First-principles data

r²SCAN gives CoVWN<sub>4</sub> (cobalt vanadium tungsten nitride) (space group I-4) a density of 6.38 g/cm³, an energy above competing phases of 215 meV/atom, a cohesive energy of 5.59 eV/atom and a states at Fermi level of 0.32 per eV per atom.
r2SCAN+rVV10 predicts that Cr2 Ge1 Te3 (space group P-6m2) has a density of 6.31 g/cm³, an energy above competing phases of 208 meV/atom, a cohesive energy of 3.35 eV/atom and a states at Fermi level of 0.34 per eV per atom.
r²SCAN gives AlMo3N5 (space group P21) a density of 6.98 g/cm³, an energy above competing phases of 36 meV/atom, a cohesive energy of 5.70 eV/atom and a states at Fermi level of 0.04 per eV per atom.
r2SCAN+rVV10 predicts that AuSnF<sub>3</sub> (gold tin fluoride) (space group I4/mmm) has a density of 8.28 g/cm³, an energy above competing phases of 272 meV/atom and a cohesive energy of 3.83 eV/atom.
r²SCAN predicts that Cr3 Ge2 Te4 (space group Cm) has a density of 5.67 g/cm³, an energy above competing phases of 424 meV/atom, a cohesive energy of 2.97 eV/atom and a states at Fermi level of 0.26 per eV per atom.
r²SCAN predicts that Y<sub>2</sub>MnNiSi<sub>2</sub> (yttrium manganese nickel silicide) (space group P2<sub>1</sub>/m) has a density of 5.34 g/cm³, an energy above competing phases of 15 meV/atom, a cohesive energy of 4.98 eV/atom and a states at Fermi level of 0.40 per eV per atom.
r2SCAN+rVV10 predicts that In4As2Se3 (space group P-6m2) has a density of 5.51 g/cm³, an energy above competing phases of 81 meV/atom, a cohesive energy of 3.21 eV/atom and a states at Fermi level of 0.01 per eV per atom.
r²SCAN gives Ba1 Cd1 F1 P1 (space group P6<sub>3</sub>mc) a density of 5.12 g/cm³, an energy above competing phases of 93 meV/atom and a cohesive energy of 3.80 eV/atom.
r2SCAN+U predicts that CaMn<sub>3</sub>Tc<sub>4</sub>O<sub>12</sub> (calcium manganese technetium oxide) (space group Im-3) has a density of 5.88 g/cm³ and an energy above competing phases of 31 meV/atom.
r²SCAN gives Ni<sub>7</sub>B (nickel boride) (space group C2/m) a density of 8.87 g/cm³, an energy above competing phases of 37 meV/atom, a cohesive energy of 4.93 eV/atom and a states at Fermi level of 0.93 per eV per atom.
r²SCAN predicts that ZrTa<sub>5</sub>C<sub>2</sub> (zirconium tantalum carbide) (space group P2<sub>1</sub>/m) has a density of 13.66 g/cm³, an energy above competing phases of 47 meV/atom, a cohesive energy of 8.08 eV/atom and a states at Fermi level of 0.43 per eV per atom.
r2SCAN+rVV10 gives AlNbIrTe<sub>5</sub> (aluminum niobium iridium telluride) (space group P6<sub>3</sub>mc) a density of 7.15 g/cm³, an energy above competing phases of 118 meV/atom, a cohesive energy of 4.22 eV/atom and a states at Fermi level of 0.38 per eV per atom.
r2SCAN+rVV10 gives NiPtS<sub>2</sub> (nickel platinum sulfide) (space group Pmmm) a density of 7.80 g/cm³, a cohesive energy of 4.77 eV/atom and a states at Fermi level of 0.077 per eV per atom.
r²SCAN gives Li3MoO4(OH) (space group P-1) a density of 3.62 g/cm³, an energy above competing phases of 37 meV/atom and a cohesive energy of 4.77 eV/atom.
r2SCAN+rVV10 predicts that In1 S1 Si1 (space group R3m) has a density of 3.86 g/cm³, an energy above competing phases of 102 meV/atom and a cohesive energy of 3.88 eV/atom.
r²SCAN predicts that Na<sub>4</sub>MoSe<sub>5</sub> (sodium molybdenum selenide) (space group P-1) has a density of 3.48 g/cm³, an energy above competing phases of 60 meV/atom and a cohesive energy of 3.20 eV/atom.
r²SCAN gives N1 Nb1 O3 Zr1 (space group P2<sub>1</sub>) a density of 6.01 g/cm³, an energy above competing phases of 54 meV/atom and a cohesive energy of 7.05 eV/atom.
r²SCAN gives Nd2FeIrO6 (space group P21/c) a density of 8.65 g/cm³.
r2SCAN+rVV10 predicts that Ga2 S5 Si1 (space group P2<sub>1</sub>) has a density of 3.19 g/cm³, an energy above competing phases of 26 meV/atom and a cohesive energy of 4.05 eV/atom.
r²SCAN predicts that FeCoNi2Ge2 (space group P-3m1) has a density of 8.80 g/cm³, an energy above competing phases of 111 meV/atom, a cohesive energy of 4.55 eV/atom and a states at Fermi level of 0.45 per eV per atom.
r2SCAN+rVV10 gives Nb1 P1 Se1 Te3 (space group P1) a density of 6.33 g/cm³, an energy above competing phases of 79 meV/atom, a cohesive energy of 3.79 eV/atom and a states at Fermi level of 0.23 per eV per atom.
r²SCAN gives Mn<sub>3</sub>Pd intermetallic (space group P4/mmm) a density of 7.61 g/cm³, an energy above competing phases of 18 meV/atom, a cohesive energy of 3.70 eV/atom and a states at Fermi level of 0.55 per eV per atom.
r²SCAN predicts that Ba2AgAu6 (space group P31m) has a density of 11.56 g/cm³, an energy above competing phases of 41 meV/atom, a cohesive energy of 3.59 eV/atom and a states at Fermi level of 0.28 per eV per atom.
r2SCAN+U+rVV10 gives Cd1 Ge1 Mn1 O4 (space group Pnma) a density of 5.88 g/cm³.